Calculated properties

Compound	Symmetry	Functional	Remark	Highest optical phonon frequency at Γ [cm⁻¹]
WSi	Pm-3m	PBE	without LO-TO splitting	271